Computed values

TiSSe [P-3m1] / r²SCAN+rVV10 / density of states at the Fermi level 0.173 states/eV per atom
Sn$_3$CuO$_4$, 2D slab, +6% in-plane uniaxial strain perpendicular to the shortest lattice vector, other dimensions fixed / PBEsol+D3 / magnetic moment 0.00 μB per atom
PdSi [P2$_1$3], fixed CoSi cell / revPBE / density of states within about 0.2 eV of the Fermi level 0.300 states/eV per atom
MgSnCd$_2$O$_4$ [Pmm2] / PBE+U / hole mass (harmonic mean over directions) 2.693 m_e
WTi$_3$Si$_8$ [Amm2], under uniaxial strain of -1% in the [100] direction / GGA-PBE / density of states within about 0.4 eV of the Fermi level 0.429 states/eV per atom / energy relative to the unstrained cell 1.075 meV/atom / uniaxial stress, positive in tension -2.365 GPa
ordered Ge$_{0.5}$Sn$_{0.5}$O$_2$ [P312] / MACE-MPA-0+D3(BJ) (machine-learned potential) / volume 20.6 Å³ per atom
ReO3-type WO$_3$ / r²SCAN / elastic Debye temperature 610.9 K; vs experiment: WO3 (phase not stated): Debye temperature 380 K (1 to 55 K, calorimetric, heat capacity)
PtNiTe$_2$ [P-3m1], fixed PdPtTe$_2$ cell / GGA-PBE / mean distance to the nearest neighbour 2.815 Å / mean distance from the Ni site to its 8 nearest neighbours 2.815 Å
bronze-phase TiO$_2$ / SevenNet-0 (machine-learned potential) / bulk modulus 170 GPa; vs experiment: TiO2 (rutile, P42/mnm): bulk modulus 210 GPa (298 K)
ordered Sn$_{0.125}$Si$_{0.375}$Ge$_{0.5}$ [I-42m] / HSE06@PBE / calculated smallest direct gap 1.038 eV
Na6GeS [P-6m2], at 1 GPa / CHGNet 0.3.0 (machine-learned potential) / volume 23.9 Å³ per atom
GaB$_2$Al$_3$Sb$_6$ [P31m] / PET-OMat-S (machine-learned potential) / shear modulus (Hill average) 32.77 GPa / Young's modulus (Hill average) 82.27 GPa / elastic constant C11 97.26 GPa / elastic constant C12 33.78 GPa / elastic constant C13 29.37 GPa / elastic constant C33 127.2 GPa
MoTaS$_3$Se [P3m1], under biaxial strain of +1.6% in the (0001) plane / rev-vdW-DF2 / volume 19.7 Å³ per atom
ordered Cr$_2$S$_{1.5}$Se$_{1.5}$ [R3], under uniaxial strain of +1.6% in the [0001] direction / r²SCAN / magnetic moment 0.00 μB per atom
RuMo [P4/mmm] / GGA-PBEsol (remark: doubtful) / density 11.40 g/cm³
AlGa$_5$As$_6$ [Cm] / AM05 / calculated smallest direct gap 0.572 eV